crystal  space group  functional  shear modulus [GPa]  Young's modulus [GPa]  Poisson ratio  density [g/cm³]  hydrostatic bulk modulus [GPa]  universal anisotropy index
tetragonal KFrN4  #141  r2SCAN  7.0  18.9  0.34  3.77  19.5  17